Computed values

Task: estimate the LDA result for antiparallel bilayer PtS2 halfway between the AbC AcB and AbC BaC stackings (at 2 GPa vertical pressure, sites listed from the bottom up, capitals for anions) (remark: not checked against measurements).
Answer: energy (enthalpy) relative to AbC AcB stacking 47.37 meV per unit cell and interlayer spacing between the facing atomic planes 2.572 Å

Task: estimate the transition-state theory on HSE06-D3(BJ)//r²SCAN+rVV10 result for (cyclopentadienyl)tris(dimethylamido)hafnium adsorbed on a full inhibitor layer of benzenethiol (bound by PhSH + NH2* → C6H5S* + NH3; 3.4 per nm²) on a-Si3N4 surface bearing 4.3 NH2 groups and 4.3 NH groups per nm² (1.16 nm² supercell, gas pressure 10 Pa) (remark: not checked against measurements; one patch of a glass that a learned potential made; the slab has a lower form; with estimated vibrations).
Answer: log10 of the equilibrium fractional coverage by the intact molecule, ignoring reactions (250 °C) -8.6

Q: What does HSE06 + Boltzmann transport with a constant mean free path give for Ca3Ag8 (Im-3m) (r2SCAN structure) (remark: not checked against measurements)?
A: The transverse orbital magnetoresistance Δρ/ρ (averaged over three axes, with field times mean free path at 100 T nm) is 7.0 %, the transverse orbital magnetoresistance Δρ/ρ (averaged over three axes, with field times mean free path at 1000 T nm) is 160 %, the longitudinal orbital magnetoresistance Δρ/ρ (averaged over three axes, with field times mean free path at 100 T nm) is 4.5 % and the longitudinal orbital magnetoresistance Δρ/ρ (averaged over three axes, with field times mean free path at 1000 T nm) is 49 %.

Q: What does LC-ωPBE-D3(BJ)/SMD//B3LYP-D4 with no outer waters give for the aqueous conversion of [MoO2(C6H6O7)(OH)]⁻ (distorted octahedral, singlet, ligand bound by 1 alcohol O and 2 carboxyl O, protonated at carboxyl O ×2) to [MoO2(C6H6O7)(OH)(H2O)]⁻ (octahedral, singlet, ligand bound by 1 alcohol O and 1 carboxyl O, protonated at carboxyl O ×2) (balanced by liquid water; ligand, in any protonation state: citrate) (remark: not checked against measurements)?
A: The standard Gibbs energy change at 25 °C is 10.7 kJ/mol.

Task: estimate the r²SCAN+rVV10 result for Ti-alloyed polar Pca2₁ ZrO2 with Ti on 6.25% of cation sites (on a (001) polar-phase template at -3% epitaxial strain, in its own energetically favored orientation, one Zr30Ti2O64 quasirandom configuration).
Answer: effective coordination number of Ti 5.9, mean bond length of Ti 2.009 Å, effective coordination number of Zr 6.7, mean bond length of Zr 2.136 Å, effective coordination number of O 3.3 and mean bond length of O 2.124 Å

Q: What does B2GP-PLYP-D3(BJ)//ωB97X-D3(BJ) give for gaseous CFClBr (name: bromochlorofluoromethyl radical) (remark: not checked against measurements)?
A: The vertical ionization energy is 8.98 eV, the vertical electron affinity is 0.72 eV, the adiabatic electron affinity is 2.12 eV and the anion vertical detachment energy is 3.36 eV.

Q: What does rev-vdW-DF2//r²SCAN+rVV10 give for the reaction P (adatom) + As (top layer) → P (top layer) + As (adatom) (an adatom's exchange into the top layer) on GaAs(110) clean surface (surface cell area 1.35 nm²) (remark: not checked against measurements)?
A: The reaction energy is -0.22 eV.

Task: estimate the r²SCAN result for P on Si's site with added H near the interface of HfO2/SiO2 on Si0.75Ge0.25(001) strained to Si (3.1 Å into the Si0.75Ge0.25 from interface 1, the upper (001) face of Si0.75Ge0.25 against SiO2) (remark: one site in one model; the passivant doesn't stay bonded at the defect; not checked against measurements).
Answer: passivation reaction energy (negative if exothermic) exchanging atoms with H2 molecules (Fermi level at mid-gap of Si0.75Ge0.25) 0.51 eV

Task: estimate the ωB97M-V//r²SCAN+rVV10 result for hexafluorobutadiene adsorbed on Si(100)-(2×1), with one NH2 and one H on each dimer, and every NH2 on the same side of the row (coverage 0.85 per nm², reacted: C4H4N2F6 (with H4N2 from the surface, on Si)) (remark: not checked against measurements; other products may be lower).
Answer: reactive adsorption energy from the gas (negative if exothermic) -1.44 eV

Q: What does RPBE//rev-vdW-DF2 give for NH2 on Mo(110) (1.12 nm² surface supercell)?
A: The mean formation energy per adsorbate (10.7 per nm², against NH3(g) and H2(g)) is -0.30 eV, the mean formation energy per adsorbate (12.5 per nm², against NH3(g) and H2(g)) is -0.09 eV and the mean formation energy per adsorbate (14.3 per nm², against NH3(g) and H2(g)) is 0.14 eV.

Q: What does PBEsol ΔSCF on r²SCAN+rVV10 geometries give for a C atom (in C7H12HfNO; bonded to 3 H and N; one of 2 alike) of the adsorbed product of the step O-Hf(C5H5)(NMe2)2* + H2O → O-Hf(C5H5)(NMe2)(OH)* + HNMe2 (earlier: HfCp(NMe2)3 binds at O-H and loses NMe2 as HNMe2) on α-cristobalite SiO2(101) slab with single (Q3) silanols at a coverage of 4.9 nm⁻² (coverage 0.61 × 10¹⁴ cm⁻²) (remark: not checked against measurements; the product may have lower forms)?
A: The core-level C 1s binding-energy shift (relative to C bonded to 3 H and N in gaseous HfCp(NMe2)3) is 0.26 eV.

Task: estimate the a collision-limit estimate on ωB97M-V//PBE0-D3(BJ) with Lindemann falloff result for the gas-phase reaction CoCl2 → CoCl + Cl (remark: not checked against measurements).
Answer: log10 of an upper bound on the rate constant in s⁻¹ (300 °C, in 100 Pa of N2) -25.9

Task: estimate the r²SCAN ΔSCF result for a nitrogen vacancy in c-boron nitride (charge +3, atom: B with 3 N at 1.46 Å, 1.9 Å from the defect) (remark: such values missed their lab check, which had only other elements).
Answer: initial-state part of the B 1s shift (relative to the perfect crystal) 2.60 eV

Q: What does LDA give for the SnS-type SnTe monolayer (biaxial strain of -2%, optimized from a polar starting geometry) (remark: not checked against measurements; it has no polar well)?
A: The valence band maximum relative to the vacuum above is -3.824 eV and the conduction band minimum relative to the vacuum above is -3.442 eV.

Task: estimate the ωB97X-D3(BJ) result for gaseous V(iPr)Cl3⁺ (triplet, rearranged, cation of: trichloro(isopropyl)vanadium).
Answer: shortest V-Cl distance 2.123 Å

Task: estimate the r²SCAN result for Ni vacancy in NiSi2 (Fm-3m) (remark: this method missed its lab check on diffusion in compounds; which defect holds an off-stoichiometry is unsure).
Answer: activation energy of diffusion, formation plus migration (stoichiometric crystal at 300 °C) 2.86 eV